Calculated properties

Q: What does r²SCAN give for wurtzite AlN co-doped with Ca (16.7% of cation sites) and Ta (8.33% of cation sites) (stress-free, one quasi-random Al36Ca8Ta4N48 cell, single domain) (remark: the same calculation in r2SCAN+rVV10 missed its lab check)?
A: The piezoelectric constant d33 is 9.7 pm/V, the piezoelectric constant d31 is -3.9 pm/V, the piezoelectric constant d15 is -4.4 pm/V and the piezoelectric constant d33,f of a clamped film (along c) is 6.28 pm/V.